DFT results

## Cs2AuH5 in I4mm, #107
PET-OMAD-S (machine-learned potential) results
K0: 11 GPa

## BaSrNF in R3m
r2SCAN results
atomic volume: 20.7 Å^3/atom

## Zr2Mo in C2/m
r2SCAN results
mass density: 7.614 g/cm3
mean distance to the closest neighbouring atom: 2.733 angstrom
a-axis length: 4.850 angstrom
lattice parameter b: 4.776 angstrom
c-axis lattice parameter: 5.627 angstrom
lattice angle β of the conventional cell: 111.3 deg

## MoIr2Zn in Cmmm, #65
HSE06 results
atomic volume: 14.1 Å^3/atom

## VB (vanadium monoboride) in I41/amd, #141
HSE06 results
remark: doubtful: it includes the strain energy of another functional's geometry
ΔEf: -0.99 eV per atom
expt.: VB (Cmcm): formation enthalpy = -138.49 kJ/mol (298 K)

## AgMnO2 in C2/m, #12, +2% biaxial strain in the (100) plane
PBEsol results
remark: not the ground state
frequency of the lowest Γ-point optical mode (negative values denote imaginary frequencies): 82.37 cm⁻¹

## CsNa2P in Pmmn, #59
PBEsol+D3(BJ) results
frequency of the lowest Γ-point optical mode (negative values denote imaginary frequencies): 47.29 cm⁻¹

## HIrS2 in P3m1, #156
r2SCAN results
hole effective mass (harmonic mean over directions): 0.842 mₑ

## IrPtRu2Ni4Si4 in I4mm
HSE06 results
remark: doubtful: the cells may be in different spin or electronic states, so their differences needn't come from the stated change
electronic density of states near the Fermi level (within about 0.4 eV): 0.216 states/eV per atom
maximum zone-centre vibrational frequency of the computational cell: 442.2 cm⁻¹

## HfRu3B in Pm-3m
AM05 results
atomic volume: 13.4 Å^3/atom

## NaSrTlCl6 in P312, #149
PBEsol results
electron band mass: 0.62 mₑ

## Li2AgIrCl6 in P-3m1, #164
PBEsol results
remark: doubtful: the cell is unstable against strain in DFT
elastic constant C11: 7.76 GPa
elastic constant C12: 19.40 GPa
elastic constant C13: 2.17 GPa
elastic constant C33: 27.38 GPa
elastic constant C44: -5.28 GPa

## NbPt in Pmma, #51, -0.8% uniaxial strain along [001]
r2SCAN+D3(BJ) results
atomic volume: 15.9 Å^3/atom

## AuLaO2 in R-3m
PBEsol results
remark: without LO-TO splitting
maximum zone-center phonon frequency (no LO-TO splitting): 639 cm⁻¹

## Li3MoO3F3 in R3, #146
BEEF-vdW results
ΔEf: -2.63 eV per atom

## Ga4P3As in P3m1, #156, +1% biaxial strain in the (11-20) plane, other dimensions held
PBEsol results
remark: doubtful
total (electronic + ionic) dielectric constant: 13.1

## BeZn3Se3Te in P3m1, #156
PBEsol results
remark: doubtful
c-axis κ_lat at 300 K: 7.035 W/m-K

## Pb3CdS2Se2 in R3m, #160
PBEsol results
ΘD (elastic): 201.7 K

## Ti6CN5 in P-31m, #162
PBEsol results
elastic constant C33: 653.6 GPa
elastic constant C44: 99.26 GPa
ν_VRH: 0.266
vL (polycrystal): 9.605 km/s
S-wave velocity of the polycrystalline material: 5.422 km/s
ΘD (elastic): 850.8 K

## AgH4MoNO4 in I-4
rMGGAC results
remark: doubtful
hole effective mass (harmonic mean over directions): 6.874 mₑ

## Rb3Cr3TeS5 in Cm, #8
PET-OMat-S (machine-learned potential) results
VRH shear modulus G: 26.82 GPa
E_VRH: 67.66 GPa
maximum zone-centre vibrational frequency of the computational cell: 300.8 cm⁻¹
E_mix (ref. RbCrS2 and RbCrTe2, both R3m): 33.01 meV per atom
ν_VRH: 0.261
vL (polycrystal): 4.482 km/s

## Y6AlSn in P4/mmm, #123
PET-OMAD-S (machine-learned potential) results
ΔEf: -0.35 eV per atom

## HfZrW4 in F-43m
PBEsol results
electronic density of states near the Fermi level (within about 0.2 eV): 0.432 states/eV per atom
direction-averaged Drude plasma frequency: 4.708 eV
product of resistivity and electron mean free path, averaged over directions: 14.55 10⁻¹⁶ Ω m²

## ScAg2GaS4 in I-4, #82
MACE-MPA-0 (machine-learned potential) results
K0: 53 GPa

## LiZrPtIn in F-43m, +1% biaxial strain in the (001) plane
AM05 results
calculated direct band gap: 1.533 eV

## AgAuCuZn in Pmmm, on the lattice of RhAuCuZn
HSE06 results
calculated E_gap: 0.00 eV

## SmGaSe2 in Pm, #6
HSE06 results
electronic density of states near the Fermi level (within about 0.2 eV): 0.440 states/eV per atom
spin polarisation near the Fermi level: 73.23 %
largest atomic spin magnetic moment: 5.271 Bohr magnetons

## rhombohedral BaBiO3 in R-3, +1.6% uniaxial strain along [0001]
optB88-vdW results
remark: doubtful: the gap is so narrow that the bands may be crossed or inverted
calculated direct band gap: 0.778 eV

## CuIn4Sb in C2/m, #12, on the lattice of AgIn4Sb
HISS+SOC results
calculated E_gap: 0.00 eV

## VRh2Ir in Ama2, #40
HSE06 results
electronic density of states near the Fermi level (within about 0.2 eV): 0.395 states/eV per atom

## BeZn3S2Se2 in Cmm2, #35, -1% biaxial strain in the (001) plane
DD-PBE0 results
calculated direct band gap: 3.386 eV

## Zr2SSe2Te in P3m1, #156
r2SCAN+rVV10 results
electronic density of states near the Fermi level (within about 0.2 eV): 0.143 states/eV per atom